Calculated properties

* zirconium ruthenium phosphide [P31m, no. 157], neutral Ru-on-P antisite (RuP) (next to 6 Ru and 3 Zr), calculated in a cell of 27 atoms: PBEsol density of states within about 0.4 eV of the Fermi energy 0.505 states/eV per atom
* TiGe3O8 [P3m1]: PBEsol calculated density 2.509 g/cm3, mean nearest-neighbour distance 1.731 Å, length of lattice vector a 5.678 Å, unit-cell edge length c 9.333 Å, average distance between Ti and its 4 nearest neighbours 1.787 Å, average distance between Ge and its 4 nearest neighbours 1.728 Å
* CsO6Os2 [I41/amd, no. 141], neutral missing Cs atom (VCs), 36-atom cell, μ_i = μ_i(pure element): SCAN (remark: doubtful: it includes the strain energy of another functional's geometry) E_f 4.27 eV
* ordered GaAs0.8Sb0.2 [Cm, no. 8]: PBEsol volume per atom 23.8 Å³ per atom